First-principles data

- Nb₃Mo₃Al₂ (Pmm2), +1.6% uniaxial strain parallel to [100]: revPBE density of states within about 0.2 eV of the Fermi level 0.946 states/eV per atom
- Cs₂CuF₆ (Fm3̄m), -4.5% biaxial (001) strain at constant perpendicular cell length: rSCAN density of states within about 0.2 eV of the Fermi level 0.494 states/eV per atom, spin polarisation near the Fermi level 100 %, largest spin moment on one atom 0.565 μB
- Ni₄AuCuSn₂ (R3̄m): LDA (VWN) density of states within about 0.2 eV of the Fermi level 0.508 states/eV per atom
- KBiNb2O6 (I-42m): rSCAN density of states within about 0.2 eV of the Fermi level 0.328 states/eV per atom